Calculated properties

Formula & Space group & Theory & Volume [Å³/atom] \\
\hline
KAlGe$_3$O$_8$ & P4$_2$/m, tetragonal & r2SCAN+rVV10 & 10.3 \\